wurtzite AlN (space group P63mc), Ca on Al's site next to Y on Al's site, charge +1, spin 1, about Cs symmetry, nucleus: Al with 4 N at 1.85 to 1.90 Å, 1.9 Å from the atom with the most spin, mean of 2 alike / r2SCAN on HSE06 geometries (remark: the isotropic part lacks core polarization) / isotropic hyperfine parameter a for ²⁷Al -13.1 MHz / ²⁷Al anisotropic hyperfine constant b (A∥ = a + 2b) 0.25 MHz